Calculated properties

r²SCAN run on ZnO (space group P63mc) doped with 2.6×10²¹ cm⁻³ F (6.25% of the O sublattice), non-SOC calculation, ordered array of neutral impurities, host at its undoped r2SCAN lattice constants (remark: not checked against measurements) finished: ΔE_V on doping (host-core aligned) = -0.022 eV, band-unfolding weight of the VBM state = 83 %, F share of the VB edge = 0.1 %, CBM shift upon doping, with host-core alignment = -0.203 eV, conduction-band-edge spectral weight after doping = 98 %, percentage contribution of fluorine to the conduction band minimum (CBM) = 1.6 %
r2SCAN ΔSCF on r2SCAN+rVV10 geometries run on Ir(111) with a quarter monolayer of O adsorbed at fcc hollows in a (2×2) pattern, Si atom (bonded to 3 H and N; one of 3 alike) of intact adsorbed trisilylamine, at a coverage of 0.98/nm² (remark: not checked against measurements; at best metastable, as a reacted form is lower) finished: Si 2p3/2 XPS chemical shift vs. Si bonded to 3 H and N in the free SiH3(NSi2H6) molecule, corrected by adding the work function of the surface without the adsorbate = -0.88 eV, initial-state part of the Si 2p3/2 shift (relative to Si bonded to 3 H and N in gaseous SiH3(NSi2H6), after adding the adsorbate-free surface's work function) = 1.23 eV, final-state (screening) part of the Si 2p3/2 shift (relative to Si bonded to 3 H and N in gaseous SiH3(NSi2H6), after adding the adsorbate-free surface's work function) = -2.11 eV
ωB97M-V/C-PCM//B3LYP-D4 run on the aqueous cleavage of the Ge-O bond of GeF3-OSiH3 (a cluster model of SiGe's oxide) by HF with H3O⁺, 3 further explicit waters, etchant at 1 mol/L, its parts already together, an alternative to the lowest path found, associative path (remark: this method missed its lab check; rough, as a constrained structure stands in for a saddle; the vibrations don't confirm a saddle) finished: Gibbs free energy of activation ΔG‡ at 25 °C for the greatest climb from the reactants or any previously reached minimum = 54.8 kJ/mol
r2SCAN+rVV10 run on isolated ZnO(0001) slab of 4 cation planes built from the P6_3mc wurtzite phase, 2×2 supercell, 2 F⁻ adsorbed on the positive surface and as many H⁺ on the negative surface per 36 Å² cell (remark: not checked against measurements; sensitive to the arrangement of H; the k-mesh can miss a band edge) finished: E_ea relative to the bulk conduction-band edge (positively polarised face) = 5.64 eV, E_ea relative to the bulk conduction-band edge (negatively polarised face) = 3.77 eV
r2SCAN+rVV10//rev-vdW-DF2 run on SiH2CH2CHCH2(ads) → SiHCH2CHCH2(ads) + H(ads) on NiSi(111) with mixed Ni/Si termination (remark: the same calculation in rev-vdW-DF2 missed its lab check; the barrier may be too low, as DFT didn't follow the whole path) finished: forward activation barrier from the adsorbed reactant = 0.34 eV
TASK run on Si DB with Si_2O backbonding near the HfSiO4/Si(001) interface, 0.6 Å from the bottom HfSiO4/Si(001) interface (interface 2), on the Si side (remark: one site in one model; a nearby site is lower; a lower state of another sort isn't counted; the same calculation in HSE06 failed its lab check) finished: effective Hubbard correlation energy U of the defect at charge 0 = 1.01 eV
PBE0-D3(BJ)//ωB97X-D3(BJ) run on gas-phase dissociative electron attachment e⁻ + SiMe(NH2)2 → Si(NH2)2 + CH3⁻ (remark: not checked against measurements) finished: reaction threshold energy from thermochemistry at 0 K = 1.84 eV
r2SCAN+rVV10 run on atomic bromine (one atom) on free-standing single-layer graphene with one V_C defect (remark: r2SCAN+rVV10 missed the one such barrier measured; the atom probably desorbs more easily than it passes) finished: energy barrier for passing through the sheet from the landing site = 5.43 eV